Calculated properties

Crystal  Space group  Case  Method  Remark  Vacuum work function [eV]
Hf2RuAl3  P63/mmc  (10-10) surface, 9.0 Å film  r2SCAN  -  3.78
CsCl-type AlY (110) surface  -  15.1-Å-thick slab  PBEsol  -  3.43
V5Al2  C2/m  (100) surface, 13.7 Å film  PBEsol  -  4.01
Mg4Rh2Ag3 (10-10) surface  P-3m1  11.5-Å-thick slab  r2SCAN  -  4.01
Cd2SeTe (100) surface  P4/nmm  6.2-Å-thick slab  SCAN+rVV10  -  5.00
TaMo3 (100) surface  P4/nmm  9.5-Å-thick slab  r2SCAN  -  3.97
In3Ga2As3Sb2  Imm2  (100) surface, 6.5 Å film  SOGGA  doubtful  4.52
RhSb  Pnma  (001) surface, 6.3 Å film  HSE06  doubtful  4.66